DFT results

Within r2SCAN on HSE06 geometries, Ca on Al's site in α-Al2O3 (R-3c) (charge +1, spin 1, about C1 symmetry) is found to have a total aluminum spin population of -0.03 electrons, a total calcium spin population of 0.03 electrons and a total oxygen spin population of 2.00 electrons. Within PBEsol on HSE06 geometries, the Ti_Al–Li_Al center in w-aluminum nitride (charge state -2, total spin 1/2, point group approx. Cs) is found to have a total aluminum spin population of 0.10 electrons, a total lithium spin population of 0.01 electrons, a total nitrogen spin population of 0.10 electrons and a total titanium spin population of 0.79 electrons.